DFT results

Compound; Case; Functional; Remark; Rising-edge energy at 0.25 Mb in the O K-edge absorption spectrum [eV]; Centre of gravity of the oxygen K-edge X-ray absorption spectrum over 528–548 eV [eV]; O K-edge XANES peak energy (peak 1 of 3) [eV]; Energy of the 2nd of 3 peaks in the O K-edge XANES [eV]; O K-edge absorption peak energy (3rd of 3 peaks) [eV]
amorphous InGaZnO4; "O atom (of a hydroxyl; neighbours Ga at 1.91 Å (which has 5 O), In at 2.27 Å (6 O), In at 2.57 Å (6 O); H at 0.982 Å; 0.98 Å from the defect) at interstitial H (charge +1; as a hydroxyl; nearest metals Ga at 2.4 Å, In at 2.5 Å, In at 2.7 Å, In at 2.9 Å and In at 3.0 Å), 1 eV broadening, energy scale calibrated to ZnO's measured peak"; r2SCAN with half a core hole; "such values missed their lab check; a learned potential made the glass"; 533.42; 540.17; 535.7; 539.7; 543.9